Simulation summary

Cu2Ga2SeS3 in C2, F on S's site, site 4c at 0.25 0.24 0.25 by HSE06 → trap level E_t − E_v (1+/1-) 1.32 eV, trap depth E_c − E_t (1+/1-) 0.61 eV
tetragonal Ce1 Co1 In5(100) slab in P4/mmm, 3 In termination above CeCoIn2 and, on the other side, CeCoIn2 termination above 3 In by r2SCAN → average surface formation energy 0.95 J/m², mean direction-averaged surface stress (tensile positive) 0.9 N/m